Calculated properties

According to PBEsol, with HSE06's band energies, GeSi7C8 (C2) has a p-type Seebeck coefficient magnitude predicted by that model for 10¹⁸ carriers/cm³ of 570 μV/K, a density of states effective mass m*_d of holes from HSE06 bands of 2.69 m_0, a product of the electron mobility and the 3/2 power of the relative DOS effective mass of 870 cm²/Vs, a product of the hole mobility and the 3/2 power of the relative DOS effective mass of 1100 cm²/Vs and an ambipolar electron-hole mobility of 444 cm²/Vs.

At the PBEsol, with HSE06's band energies level, ScSbTe3 (Pnma) shows a p-type Seebeck coefficient magnitude predicted by that model for 10¹⁸ carriers/cm³ of 430 μV/K and a density of states effective mass m*_d of holes from HSE06 bands of 0.98 m_0.